First-principles data

Crystal, System, Functional, Remark, "Occupied Kohn–Sham defect level relative to the CBM, q = -1, hydroxyl beside two trapped electrons [eV]"
"H_i defect in amorphous In-Al-Zn oxide, cation ratio In:Al:Zn = 3:1:2", site-averaged, DD-PBE0, "a learned potential made the glass; not checked against measurements; leaves out levels buried in the valence band, so may be too shallow; some of its traps are shallow in r2SCAN, and may ionise in a larger cell", -1.52